Simulation summary

Task: estimate the vdW-DF-C09 result for the (10-10) face of ruthenium monoboride (RuB) [P6<sub>3</sub>/mmc] (9.8 Å thin film) (remark: doubtful: it includes the strain energy of another functional's geometry).
Answer: surface energy σ 2.74 J m⁻²

Task: estimate the HSE06 result for the (100) surface of Sn4GeTe5 [I4] (14.7 Å film).
Answer: ionization potential (IP) 4.55 eV

Q: What does HISS give for CuBO<sub>2</sub> [I-42d]?
A: The calculated band-gap energy is 3.95 eV.

Task: estimate the SevenNet-l3i5 (machine-learned potential) result for Rh<sub>4</sub>Co [C2/m].
Answer: isotropic shear modulus μ (Hill approximation) 99.46 GPa, Hill Young's modulus E<sub>H</sub> 263.0 GPa, Hill-averaged Poisson ratio 0.322, v<sub>L</sub> (polycrystal) 5.736 km s⁻¹, aggregate shear-wave velocity V<sub>S</sub> 2.940 km s⁻¹ and Debye temperature from elastic wave velocities 410.9 K